Computed values

Calculations on a (011)-oriented NbMnF₆ surface [P1̄] (half a layer of F termination above 2 F and MnNb, from the bulk band edges) with DFT-HSE06 yield an electron affinity of 3.94 eV.

With CCSD(T) embedded in RPA+, we obtain for O migration by the vacancy mechanism in YF3 (orthorhombic, on F's site, paired with a vacancy of F, charge 0) (remark: this method missed its lab check) a migration barrier (in all three dimensions) of 0.58 eV.

With r2SCAN with HSE06 band edges, we obtain for an O vacancy defect in AlLi₅O₄ [Pbca] (8c position, (x, y, z) = (0.23, 0.24, 0.75)) (remark: further charges may be stable) an emission width at 300 K (hole capture at charge 0) of 0.73 eV.

With DFT-r2SCAN, we obtain for a random alloy of Ca₀.₅Y₀.₅Mn₂Ge₂ [I4/mmm] a mean sizes of spin moments in atomic spheres (Mn) of 3.58 μB.

Calculations on Mg₇Ba₆F₂₆ [Immm] with DFT-r2SCAN yield a formation energy of -4.01 eV per atom.

Calculations on Al on Zr's site next to N on O's site in monoclinic ZrO2 [P21/c] with DFT-HSE06 (remark: Al_Zr–N_O(+6) has rearranged away from the named sites; Al_Zr–N_O(+6) may not be converged; shallow levels aren't counted) yield a highest stable charge of 6 e.

With r2SCAN+rVV10 with HSE06 band edges, we obtain for a Mg self-interstitial in Bi₂Mg₂Sr [P3̄m1] (remark: further charges may be stable) a unpaired electrons (charge +2) of 0.00, a unpaired electrons (charge +1) of 1 and a unpaired electrons (charge 0) of 0.00.

Calculations on a (101̄1)-oriented Tb₅Sb₃ surface [P6₃/mcm] (half a layer of Tb termination above Sb) with r2SCAN+rVV10 yield an outer atoms move out from slab middle (Tb) of -0.31 Å.

Calculations on the H interstitial in CaTe₂O₅ [P2₁/c] with r2SCAN with HSE06 band edges yield a transition level above valence band (+1/-1) of 3.29 eV and a transition level below conduction band (+1/-1) of 1.42 eV.

Calculations on Mg vacancy in MgZnSeS [P3m1] with r2SCAN with HSE06 band edges yield an emission width at 300 K (electron capture at charge -1) of 0.35 eV.

Calculations on the (101) surface of inverse spinel Zn2SnO4 [Imma] (ending in half a plane of Zn over Zn and 4 O, from the bulk band edges) with DFT-r2SCAN yield an ionization energy of 5.18 eV. Experimentally, Zn2SnO4 (Fd-3m) has an ionisation energy of 7.94 eV.

Calculations on a (100)-oriented Y₄N₂Te₃ surface [P2₁/c] (Te termination above Te and Y, from the bulk band edges) with DFT-HSE06 yield an ionization energy of 5.34 eV.

With r2SCAN with HSE06 band edges, we obtain for a F-on-O substitution in ordered Mg₀.₈Zn₀.₂O [C2/m] (4i site at (0.4, 0, 0.1), under the growth conditions most favorable for the defect) (remark: further charges may be stable) a formation energy with Fermi level at valence band top (charge +1) of -2.36 eV and a formation energy with Fermi level at valence band top (charge -1) of 8.12 eV.

Calculations on Si on Y's site next to interstitial H in cubic Y2O3 [Ia-3] with DFT-r2SCAN (remark: Si_Y–H_i(-2) has rearranged away from the named sites) yield a metastable transition level above valence band (-1/-2) of 3.87 eV.

With r2SCAN on a learned potential's paths, we obtain for Eu diffusion via vacancies in Eu₂SiS₄ [P2₁/m] (ion charge: 2, path: the easiest) a migration barrier of 1.13 eV.

With DD-RSH-CAM, we obtain for W on Ta's site in Sr2TaN3 [C2/c] a transition level above valence band (+1/0) of 3.15 eV, a transition level below conduction band (+1/0) of 0.85 eV, a transition level above valence band (0/-1) of 3.50 eV and a transition level below conduction band (0/-1) of 0.50 eV.

With DFT-r2SCAN, we obtain for a (100)-oriented CaAs₃ surface [P1̄] (As termination above Ca) a work function of 4.06 eV.

Calculations on an As vacancy defect in FeAs₂ [Pnnm] with r2SCAN with HSE06 band edges (remark: further charges may be stable) yield an emission width at 300 K (electron capture at charge +2) of 0.19 eV.

With DFT-r2SCAN, we obtain for the (001) surface of HoCo2Ge2 [I4/mmm] (ending in half a plane of Ho over Ge) a surface energy of 1.52 J/m².

Calculations on the (0001) surface of α-Zr [P63/mmc] (ending in Zr over Zr) with DFT-r2SCAN yield an outer atoms move out from slab middle (Zr) of -0.10 Å.

Calculations on Nb on Ti's site in La2ZnTiO6 [P21/c] with r2SCAN with HSE06 band edges (remark: further charges may be stable) yield a unpaired electrons (charge +1) of 0.00 and a unpaired electrons (charge 0) of 1.

Calculations on a Ba-on-Rb substitution in CdRb₂CsH₅ [I4/mcm] with DD-RSH-CAM (remark: further charges may be stable) yield a transition level above valence band (+1/-1) of 4.35 eV and a transition level below conduction band (+1/-1) of 0.92 eV.

Calculations on a N–Al defect pair (N_Se–Al_Zn) in cubic ZnSe with DFT-HSE06 yield a net spin moment (charge 0) of 0 μB.

With DFT-r2SCAN, we obtain for a (011̄2)-oriented BaCa₆O₁₇P₄ surface [R3̄m] (half a layer of BaO termination above 2 O) a surface energy of 0.86 J/m².